Nb8SrO14(110) [Pbam], Sr2O2 termination above Nb, from the bulk band edges by r²SCAN → electron affinity (EA) 2.95 eV
alpha-PbO2-type GeO2, interstitial Li, in the growth regime where the defect forms most readily by r2SCAN with HSE06 band edges → midgap formation energy 0.24 eV
BiSrBa3O6 [R-3], neutral Bi monovacancy, Bi-rich growth, Wyckoff site 3b at x = 0, y = 0, z = 0.5 by r²SCAN → formation energy E_f 1.55 eV
TaAlSr4O8(010) [Cmmm], Sr2O2 termination above AlTaO4 by r²SCAN → surface relaxation Δz of the outer Sr atoms (relative to the slab center, outward positive) -0.02 Å, surface relaxation Δz of the outer O atoms (relative to the slab center, outward positive) -0.02 Å
Sc2S3 [C2/m], S self-interstitial, in the growth regime where the defect forms most readily by r2SCAN with HSE06 band edges → E_f(q = +2, E_F = E_VBM) 0.85 eV, E_f(q = +1, E_F = E_VBM) 1.01 eV, E_f(q = 0, E_F = E_VBM) 1.30 eV
Bi2NbTi5(100) [P-4m2], a half layer of Ti termination above Ti2Bi by r²SCAN → vacuum work function 3.48 eV
AlInO3 [P63/mmc], Al self-interstitial by r2SCAN with HSE06 band edges (remark: further charges may be stable) → E_ZPL (hole capture, initial charge +2) 2.67 eV, relaxation energy E_rel (hole capture, initial charge +2) 1.25 eV, luminescence band maximum for radiative capture of a hole by the defect with charge +2 1.41 eV, spectral width of the emission at T = 300 K (h⁺ capture, initial q = +2) 0.74 eV
θ-Al2O3 [C2/m], complex formed by a Mg dopant on an Al site and a Mg dopant on an Al site by r²SCAN → (0/-1) acceptor level above the valence band 0.20 eV, (-1/-2) double acceptor level above the valence band 0.66 eV